Simulation summary

Q: What does HISS give for a substitutional As impurity at the S site in a sheet of YZnPS (on 1 of 8 sublattice sites) (remark: doubtful)?
A: The ionization energy is 6.7 eV.